water-induced Si–Si bond scission in the Si(SiH3)(OH)F-SiH3 cluster model of silicon in aqueous solution, associative pathway in pure water, 3 extra explicit H2O by r2SCAN-D4/SMD//B3LYP-D4 (remark: this method missed its lab check) -> ΔG(separated reactants → reactant complex) at 25 °C 7.9 kJ mol⁻¹, ΔG(separated reactants → TS1) for Si-O formation with 2 H transfers at 25 °C 47.4 kJ mol⁻¹, G_rel of the intermediate (adduct, 25 °C, separated reactants as reference) 51.1 kJ mol⁻¹, TS2 free energy relative to the sum of the isolated reactants (Si-Si breaking, transfer of 3 H, T = 25 °C) 72.8 kJ mol⁻¹, G(product complex) − G(separated reactants) at 25 °C -105.1 kJ mol⁻¹
HCl-mediated Si–O bond scission in the SiO2 model cluster SiF3-OSi(OH)3 in water, 3 extra explicit H2O, [preassociated etchant] = 1 M, associative mechanism by ωB97M-V/C-PCM//B3LYP-D4 (remark: this method missed its lab check) -> ΔG(separated reactants → reactant complex) at 25 °C 16.8 kJ mol⁻¹, Gibbs energy of the first transition state relative to the separated reactants (Si-Cl forms and Si-O forms, 25 °C) 78.6 kJ/mol, Gibbs free energy of the first intermediate (adduct) relative to the separated reactants at 25 °C 58.7 kJ mol⁻¹, G_rel of intermediate 2 (adduct, 25 °C, reference: reactants at infinite separation) 52.5 kJ mol⁻¹, Gibbs energy ΔG of the Si–O bond-breaking transition state TS3 at 25 °C referenced to infinitely separated reactants 77.4 kJ mol⁻¹, G(product complex) − G(separated reactants) at 25 °C 73.2 kJ mol⁻¹